DFT results

Formula  Case  Method  Remark  Potential jump when doped with 3×10¹³ e⁻/cm² [mV]
3-layer stack of InSe in AbbA BccB AbbA stacking  notation starts at the bottom, capitals mark anions, charge added by symmetric dual gating, carriers thermalized at 300 K, structure kept fixed, step is the potential change from the lower vacuum to the upper, each extrapolated to the plane centered between the outermost atoms  rev-vdW-DF2 with spin-orbit coupling  the same calculation in r2SCAN+rVV10 missed its lab check  0.0